We ran r²SCAN on HSE06 geometries on Ru substituting for Al in 2H-aluminum nitride (charge -1, spin 1, about C3v symmetry, nucleus: Al with 4 N at 1.86 to 1.93 Å, 3.21 Å from the atom with the most spin, mean of 3 alike) (remark: the ground state is unsure) and found that its quadrupole coupling constant CQ(²⁷Al) is 4.55 MHz and its net spin within the atom's Voronoi cell is 0.003 electrons.